DFT results

HISS predicts that CdMg2Te3(010) surface [Cc, No. 9] (13.7 Å thick film) has a calculated band gap of 3.19 eV.

sX-LDA gives the (11-20) surface of LuScO2 [R-3m] (5.2 Å film) (remark: doubtful) a work function of 2.96 eV.

DFT (PBEsol) gives the (001) surface of AuSn3Sb [P21/c] (12.0 Å film) a density of states within about 0.2 eV of the Fermi level of 0.448 states/eV per atom.

HISS predicts that substitutional cesium on the rubidium site (CsRb) (7-fold site) in LiRb2AsO4 [P2_1, No. 4] (site fraction 1/8) has a calculated widest gap near the Fermi level of 6.583 eV and a calculated gap between filled and empty levels of 6.583 eV.

hybrid DFT (HSE06) predicts that a neutral magnesium antisite on the gallium site (MgGa) (3-fold site) in Ga9La3Mg2 [C2/m, No. 12] (simulation box of 28 atoms) has a density of states within about 0.4 eV of the Fermi level of 0.315 states/eV per atom.

r2SCAN+rVV10 predicts that WSnZr2S6Se2 [Cm, No. 8] has an energy of formation of -1.09 eV/atom.

PET-OMat-S (machine-learned potential) gives CdK2O2(010) surface [Pbcn, No. 60] (9.2 Å thick film) a surface energy of 0.53 J/m2.

r2SCAN+rVV10+SOC gives Ni2ZrSi2 [I4/mmm, No. 139] a density of states within about 0.4 eV of the Fermi level of 0.582 states/eV per atom.

DD-RSH-CAM gives substitutional zinc on the mercury site (ZnHg) in AlHg2AgSe4 [I-42m, No. 121] (site fraction 1/8) a calculated widest gap near the Fermi level of 1.268 eV and a calculated gap between filled and empty levels of 1.268 eV.

vdW-DF2 predicts that a sheet of OsKOCl4 [C2/m, No. 12] (2-layer stack) has a density of states within about 0.2 eV of the Fermi level of 1.018 states/eV per atom.

DFT (PBEsol) gives substitutional lead on the aluminum site (PbAl) (site 3 of 4) in Al8Hf3Sc [P3m1, No. 156] (site fraction 1/24) a substitution energy of 1.80 eV.

SevenNet-l3i5 (machine-learned potential) predicts that Au2RhNb2 [Immm, No. 71] has an energy of formation of -0.25 eV/atom.

MACE-MPA-0 (machine-learned potential) gives Cd6S2Se3Te(10-10) surface [P31m, No. 157] (6.4 Å thick film) a surface energy of 0.27 J/m2.

WC gives Sn3Pb3S4Se2 [P3m1, No. 156] a calculated widest gap near the Fermi level of 0.336 eV and a calculated gap between filled and empty levels of 0.336 eV.

r2SCAN+rVV10 predicts that Ta substituting for Co in Co2B [I4/mcm] (1 in 16) has a substitution energy of 0.21 eV.

DFT (r2SCAN) predicts that substitutional silver on the silicon site (AgSi) (site 1 of 2) in 4H-silicon carbide (doped with 6.25% silver) (remark: doubtful: the moment doesn't fit the electron count, so bands are partly filled on this k-mesh) has a net spin moment of the cell of 1.433 μB and a largest spin moment on one atom of 0.226 μB.

SevenNet-0 (machine-learned potential) gives the (010) surface of CdHgSe2 [Cm] (10.8 Å film) a surface energy of 0.19 J/m2.

DFT (PBEsol) gives Fe4MnSc [F-43m, No. 216] a bulk modulus of 174 GPa.

hybrid DFT (HSE06) gives HfNb2Ir9 [P-3m1] a calculated band gap of 0.00 eV.

DD-PBE0 predicts that substitutional mercury on the cadmium site (HgCd) in ordered Mg0.75Cd0.25O [Pmn2_1, No. 31] (site fraction 1/4) has a calculated widest gap near the Fermi level of 4.430 eV and a calculated gap between filled and empty levels of 4.430 eV.

r2SCAN+D3(BJ) predicts that TaSnTiS6 [Cm, No. 8] has an energy of formation of -1.12 eV/atom.

hybrid DFT (HSE06) predicts that Pt4Cu3 [I4/mmm] has a density of states within about 0.4 eV of the Fermi level of 0.589 states/eV per atom.

rMS-RPBEl gives Lu substituting for Sc in ScIrRh6 [Fm-3m] (1 in 4) (remark: doubtful: it includes the strain energy of another functional's geometry) a substitution energy of 0.62 eV.

SevenNet-0 (machine-learned potential) predicts that substitutional iron on the cobalt site (FeCo) in CoRuTaTi [Pmmm, No. 47] (site fraction 1/8) has a substitution energy of -0.28 eV.